At the CCSD(T)//PBE0-D3(BJ) level, the gas-phase reaction GeMe4 + H2O → GeMe3(OH) + CH4 (remark: not checked against measurements) shows a ΔH_rxn at 298 K of -51.2 kJ/mol.
At the transition-state theory on optB88-vdW//r²SCAN+rVV10 (no better than guessing on published processes) level, the initial uptake of Mo(CO)6 after the inhibitor butylphosphonic acid (100 Pa; a full layer wherever it stays) on bare Mo(110) vs. a-SiO2 (4.1 OH/nm²) (precursor at 10 Pa) (remark: r2SCAN+rVV10 missed its lab check on sticking probabilities; first steps on ideal surfaces, not a film's selectivity; one patch of a glass that a learned potential made; the slab has a lower form; this approach missed its lab check on selectivity; uptake on Mo(110) may be too low; uptake on SiO2 may be too high) shows an orders of magnitude by which uptake on Mo(110) is faster than on SiO2 at 150 °C of -64.6 and an orders of magnitude by which uptake on Mo(110) is faster than on SiO2 at 250 °C of -53.0.
According to r²SCAN+rVV10, the etch step (*Si)SnF3 + *Si-F → *Si + *Si + SnF4(g) (SnF4 leaving, with a neighbour's F; once the site has reacted with 2 F2; Sn in place of the reacting Si atom) on Si(100)-(2×1), with one F on each dimer atom (1.18 nm² cell) (remark: may include the relief of strain in an etched pit) has a Δμ_⊥ per cell (outward positive, post-step minus pre-step surface, any gas product gone) of 0.34 e Å.
According to ωB97M-V//ωB97X-D3(BJ), the gas-phase dissociation Si(O)HMe⁻ → SiHMe + O⁻ (remark: not checked against measurements) has a dissociation energy (T = 0 K) of 5.37 eV.
According to r²SCAN, a Zn atom (bonded to 4 O at 1.89 to 2.08 Å) in amorphous-phase InGaZnO4 (defect-free, quenched sample 8) (remark: such values missed their lab check; a learned potential made the glass) has a ⁶⁷Zn quadrupole coupling C_Q (eQV_zz/h) of 21.3 MHz and an EFG asymmetry parameter η of 0.76.
At the r²SCAN level, a Cr interstitial defect (Cr_i) in Se1 Zn1 shows a Bader charge of the Cr atom in charge state +2 of 1.09 e and a Bader charge of the Cr atom in charge state +1 of 0.79 e.
According to rev-vdW-DF2, Pt in place of one Si atom 4.5 Å below the Si-terminated IrSi(011) surface (axes b < a < c) (remark: this method missed its lab check on pure metals; a whole plane shifted sideways, so it may depend on the slab's size) has an energy to replace one silicon atom with platinum using the elemental solids as reservoirs of 2.95 eV.
According to harmonic transition-state theory on rev-vdW-DF2, the reaction Al(N(CH3)2)(dmap)* → Al(dmap)* + N(CH3)2* on Al/Ni-terminated NiAl(110) (dmap: 1-dimethylamino-2-propoxide) (remark: this method missed its lab check on barriers) has a log10(k_f/s⁻¹) at 200 °C of 2.6, a log10(k_f/s⁻¹) at 300 °C of 4.5, a log10(k_f/s⁻¹) at 400 °C of 5.8 and a log10 of the site-normalized backward rate constant in s⁻¹ at unit coverages, 300 °C of 11.0.
According to HSE06 on r²SCAN geometries, an O atom (bonded to 1 Ga and 2 Zn at 1.85 to 1.95 Å) in non-crystalline In–Ga–Zn oxide with [In]:[Ga]:[Zn] = 1:3:2 (defect-free, quenched sample 1) (remark: such values missed their lab check; a learned potential made the glass) has a ¹⁷O quadrupolar coupling constant C_Q of 4.48 MHz.
According to r²SCAN+rVV10, the antipolar Pbca phase of HfO2 with 6.25% Sn substitution on the cation sublattice (stress-free, one quasi-random Hf30Sn2O64 cell) (remark: not checked against measurements) has a calculated VBM–CBM gap (counting any defect levels) of 4.54 eV.
At the LDA level, Pca21-phase Hf0.5Zr0.5O2 doped with 3.12% Y and 3.12% Gd (cation-site basis) and containing 1.56% compensating O vacancies (O-site basis) (stress-free, one quasi-random Hf15Zr15YGdO63 cell, uniform polarization reversal through the tetragonal structure) (remark: the same calculation in r2SCAN+rVV10 missed its lab check; real films switch at far lower fields) shows an intrinsic coercive field from the maximum slope of the switching path, forward of 9.7 MV/cm and an intrinsic E_c from the steepest slope of the path (backward) of 7.8 MV/cm.
At the r²SCAN + Landauer transport level, Sc at the Σ5 (210)[001] symmetric tilt grain boundary in fcc Ir (substituting for Ir, 1.21 solute atoms per nm²) (remark: this method missed its lab check on pure metals' clean boundaries; may not be converged) shows a solute contribution to the specific grain boundary resistance of 0.070 fΩ m², a resistance–area product (RA) of 0.525 fΩ m², a mean electron reflectivity of 51.9 % and an areal Landauer conductance of 0.9874 ×10¹⁵ S/m².